At the GGA-PBEsol level, fcc palladium shows a bulk elastic modulus of 205 GPa. Experimentally, Pd (Fm-3m) has a bulk modulus of 193 GPa (compressibility). At the vdW-DF level, LiMg [P4/mmm] shows a bulk elastic modulus of 23 GPa. At the MACE-MPA-0 (machine-learned potential) level, AgCu7O4 [R-3m] (remark: doubtful: it relaxed to a cell whose proportions differ from the given one's by over 8%) shows a bulk elastic modulus of 95 GPa. According to SevenNet-0 (machine-learned potential), lead fluorosilicate [R-3] has a bulk elastic modulus of 14 GPa.